First-principles data

DFT (LDA) predicts that Mn2CN2O2 (C2/m) has a theoretical energy gap of 0.0 eV.
DFT-HSE06 gives NaAg2AlF6 (Fm-3m) (at a pressure of 3 GPa) a theoretical energy gap of 4.4 eV.
PBEsol+SOC predicts that RuPd3Ni2Si3 (Amm2) has a theoretical energy gap of 0.0 eV.
DFT-r2SCAN gives TaTi3Co12 (Immm) (at a pressure of 4.5 GPa) (remark: doubtful) a theoretical energy gap of 0.0 eV.
vdW-DF3-opt1 predicts that V5Te2 (I4/mmm) (lattice parameters set to V5Se2 values) has a theoretical energy gap of 0.0 eV.
GW (G₀W₀@r2SCAN) predicts that C6H6O7 (P212121) (at a pressure of 1.5 GPa) has a theoretical energy gap of 7.9 eV.
HLE17 gives ordered In0.5Al0.5As (P3m1) (lattice parameters set to GaAlAs2 values) a theoretical energy gap of 1.2 eV.
vdW-DF-C09 gives silver trifluoride (C2/m) (remark: doubtful: a missing or small moment may come from starting with too little spin, or none) a theoretical energy gap of 0.0 eV.